RbHg2 (Imma): calculated and measured properties

Density: calculated: r²SCAN 7.75 g/cm³; GGA-PBEsol 8.162 g/cm³ | lab: 8.06 g/cm³ (KHg2 type)